DFT-r2SCAN gives RuSn [P213] an energy of formation of 0.0 eV per atom.
r2SCAN-L predicts that tetragonal ZrRuPdSi2 [I-4m2, No. 119] has a volume of 16 Å³ per atom.